Simulation summary

Crystal & Symmetry & Case & Method & Atomic volume [A^3/atom] \\
\hline
Cu2CdSiSTeSe2 & Cm & - & HSE06 & 23.1 \\
LaIrZn & P-6m2 & +1.6% uniaxial strain along [1-100] & PBEsol & 21.2 \\